Computed values

HSE run on Hf2Br6Cl (C2/m) finished: calculated Eg^dir = 1.28 eV
r2SCAN+rVV10 run on GdPtCu2Zn2 (Amm2) finished: E_form = -0.5 eV atom⁻¹
HSE run on KCoF4 (Pmm2) finished: calculated Eg^dir = 3.55 eV, density = 3.21 g/cm³, E_hull (compound itself excluded from the hull) = 74 meV atom⁻¹
r²SCAN run on NiRh3Al3 (R-3) finished: density = 8.26 g/cm³, E_hull (compound itself excluded from the hull) = 52 meV atom⁻¹, cohesive energy = 5.48 eV atom⁻¹, DOS at EF = 0.33 per eV per atom
r2SCAN+U run on NaCr2O4 (Pnma) finished: maximum local magnetic moment = 2.19 μB, μ0M = 0.85 T, magnitude of the spin polarisation P at the Fermi energy = 100 %, magnetic energy difference ΔE = E_other − EFM (lowest-energy other order) = 22 meV per magnetic atom
r2SCAN+U+rVV10 run on Pb3FeAs8O24 (C2/m) finished: density = 6.44 g/cm³, E_hull (compound itself excluded from the hull) = 18 meV atom⁻¹
GGA-PBE run on KHg2AlTe4 (I-42d) finished: magnetization M = 0.0 μ_B/atom
r²SCAN run on Fe5Co7Si8 (Pm) finished: atomic volume = 11 Å³/atom